Calculated properties

[optB88-vdW] YLaRu2Sn2 (space group P4mm, #99), using the CaLaRu2Sn2 cell parameters: density of states within about 0.2 eV of the Fermi level = 0.739 states/eV per atom
[r²SCAN] Mg6CdO7 (space group R-3m, #166), using the Mg6ZnO7 cell parameters: mean distance to the nearest neighbour = 2.087 Å, mean distance from the Cd site to its 6 nearest neighbours = 2.288 Å
[optB88-vdW] Ta2Al3Sn (space group Fmmm, #69): formation energy = 0.05 eV/atom
[HSE] Ba4Sn2SeS7 (space group P1, #1): formation energy = -1.59 eV/atom
[GGA-PBEsol] Mg2ThS4 (space group Cmmm, #65): hole mass (harmonic mean over directions) = 0.793 m_e, shear modulus (Hill average) = 26.94 GPa, Young's modulus (Hill average) = 68.14 GPa, Poisson's ratio (Hill average) = 0.265, longitudinal speed of sound in a polycrystal = 4.387 km/s
[r²SCAN] barium dititanate (BaTi2O5) (space group Pmmn, #59): computed smallest direct gap = 3.621 eV
[HSE] SnZnS2 (space group P3m1, #156) (remark: without LO-TO splitting): highest zone-center phonon frequency = 317 cm-1
[PBEsol on HSE06 bands+SOC] ScInN2 (space group P4/nmm, #129), -0.75% (001) biaxial strain (remark: doubtful): electron mobility at 300 K (mean over directions) = 250.6 cm²/(V s), electron mobility at 300 K (in the strained plane, on average) = 375.9 cm²/(V s), hole mobility at 300 K (mean over directions) = 112.3 cm²/(V s), hole mobility at 300 K (in the strained plane, on average) = 168.2 cm²/(V s)
[r²SCAN] LiH2I (space group Pmmn, #59) (remark: doubtful): hole mass (harmonic mean over directions) = 0.757 m_e
[DFT-LDA] Ag2CuAsS4 (space group I-42m, #121): formation energy = -0.15 eV/atom
[HISS] In6P3As2Sb (space group P-4m2): computed smallest direct gap = 0.878 eV
[r²SCAN] sodium diselenide (NaSe) (space group R3m, #160): computed smallest direct gap = 0.721 eV
[GFN1-xTB (tight binding)] ZrW2S5Se (space group Cm, #8), under an applied pressure of 4.5 GPa: computed band gap = 0.00 eV
[PET-OMat-S (machine-learned potential)] NaAlS2 (space group C2/c, #15): elastic Debye temperature = 284.4 K
[PBEsol+SOC] HfSn2PtS8 (space group C2/m, #12): computed band gap = 0.70 eV
[r²SCAN+D4] SrCu2SiSSe3 (space group P1): mean electronic relative permittivity = 6.514, long-wavelength refractive index (mean over directions) = 2.552
[GGA-PBEsol] ZrTaAl (space group Imma, #74): longitudinal speed of sound in a polycrystal = 5.254 km/s, transverse speed of sound in a polycrystal = 2.963 km/s, elastic Debye temperature = 369.3 K
[rVV10] HgTe (space group Pnma): highest zone-centre vibration of the computed cell = 140.4 cm⁻¹
[mBEEF] Ba3BeN2O (space group P4/mmm, #123): formation energy = -1.42 eV/atom
[SCAN+rVV10] CaH2 (space group P42/mnm): formation energy = -0.56 eV/atom; vs experimental value: CaH2 (Pnma): formation enthalpy -186.3 kJ/mol, or -0.6436 eV/atom (298 K)
[MACE-MPA-0 (machine-learned potential)] InGaNAs (space group P3m1, #156) (remark: without LO-TO splitting): highest zone-center phonon frequency = 539 cm-1
[r²SCAN] Mg2V2IBr7 (space group Cm, #8) (remark: not the ground state): net magnetic moment = 0.50 μB/atom
[r²SCAN] SrZrO3 (space group C2/m): mean distance from Zr to its 6 nearest neighbours = 2.131 Å
[DFT-LDA] Sb3GaN2As2 (space group Cmm2): computed band gap = 0.00 eV